Simulation summary

TaNbW2S8 (P1) | r²SCAN+D3(BJ) | E_form -1.1 eV atom⁻¹
AuIn5S8 (F-43m) | DFT-PBEsol | E_form -0.5 eV atom⁻¹
BaSrZr2O6 (Fm-3m) | DFT-PBEsol (remark: doubtful: it includes the strain energy of another functional's geometry) | E_form -3.4 eV atom⁻¹
CdPdO2 (Pmna) | DFT-PBE | E_form -0.7 eV atom⁻¹
LiMgAgSn (F-43m) | WC | E_form -0.3 eV atom⁻¹
InGa3As4 (P3m1) | PET-MAD-S 1.6 (machine-learned potential) | E_form -0.4 eV atom⁻¹
NiSb (Fm-3m) | MACE-MPA-0 (machine-learned potential) | E_form 0.0 eV atom⁻¹; vs expt.: NiSb (P63/mmc): formation enthalpy = -20 kcal/mol (298 K)
Fe2CoNi2 (I4mm) | PET-OMat-S (machine-learned potential) | E_form 0.0 eV atom⁻¹